Formula & Space group & Theory & Formation energy [eV per atom] \\
\hline
monoclinic Sc$_2$BiSbSe$_6$ & Cm & rVV10 & -0.97 \\